Simulation summary

Crystal, System, Functional, Remark, A_iso(¹¹⁵In) [MHz], Smallest-magnitude principal value of the ¹¹⁵In hyperfine tensor [MHz], Principal value of A(¹¹⁵In) with the second-largest magnitude [MHz], ¹¹⁵In A-tensor principal value (largest by absolute value) [MHz]
low-density amorphous InGaZnO₄ (4.75 g/cm³), "In atom (neighbours O at 2.10, 2.14, 2.19 and 2.37 Å; nearest metal In at 3.06 Å; 2.04 Å from the defect) with the most spin in its sphere at an O vacancy (charge +1; the missing O was bonded to 3 In; nearest metals In at 2.0 Å, In at 2.3 Å, In at 2.4 Å, Ga at 3.3 Å and Ga at 3.7 Å)", HSE06 on r2SCAN geometries, not checked against measurements; a learned potential made the glass; this method's Ga and In couplings were 30 to 70% too small in two measured radicals; the isotropic part lacks core polarization; this form is never the stable one in HSE06, 4124, 4056, 4063, 4253